{"formula": "Ac2AsTe", "sg": "Pmmn", "case": "neutral Te vacancy", "xc": "r2SCAN+rVV10", "vacancy-induced change in total magnetic moment [μB]": 0.00}
{"formula": "LiMoO₂", "sg": "P1̄", "xc": "DFT-r2SCAN", "average volume per atom [A^3/atom]": 9.2}
{"formula": "WO2F2", "sg": "Pmc21", "case": "(100) surface", "xc": "HSE06, as a correction to r2SCAN+rVV10", "HSE06 ionisation potential (IP) for the lowest-energy facet [eV]": 9.98, "electron affinity χ calculated with HSE06 [eV]": 6.02}
{"formula": "CuFeO(PO₄)", "sg": "Pnma", "xc": "r2SCAN+U", "theoretical direct gap Eg^dir [eV]": 1.53}
{"formula": "LaPd₂Ga(201)", "sg": "Pnma", "xc": "DFT-r2SCAN", "surface energy [J/m2]": 1.13}
{"formula": "AgZn2AlSe4", "sg": "I-42m", "xc": "HSE06 with spin-orbit coupling", "theoretical energy band gap [eV]": 2.18}
{"formula": "La₄Bi₂O₉", "sg": "P1", "xc": "DFT-r2SCAN", "shear modulus [GPa]": 24, "Young's modulus E [GPa]": 63}
{"formula": "Sb₁₆Se₂₁S₃", "sg": "P1̄", "case": "hydrogen in an interstitial position", "xc": "the study of a defect (r2SCAN+rVV10, against HSE06's band edges)", "mid-gap defect formation energy in the most favourable chemical-potential limit [eV]": 1.06}